Computed values

crystal; system; method; remark; initial-state chemical shift of the O 1s binding energy from its mean in the defect-free film [eV]; O 1s BE shift (initial state only, same atom, defective minus pristine) [eV]
low-density a-InGaZnO₄ model with ρ = 5.53 g·cm⁻³; "O atom (bonded to 1 In, 1 Ga and 2 Zn; to 1 In, 1 Ga and 1 Zn without the defect; 3.94 Å from the defect) at interstitial H (charge +1; as a hydroxyl; nearest metals Zn at 2.5 Å, In at 2.6 Å, Zn at 2.6 Å, Ga at 2.7 Å and Zn at 2.9 Å)"; r2SCAN meta-GGA; "not checked against measurements; a learned potential made the glass; the structure isn't a minimum in HSE06; includes a lasting rearrangement of the glass; without the cell's charged background, about 0.2 eV higher per unit of positive charge; with the core hole its sign may differ"; -0.05; 0.25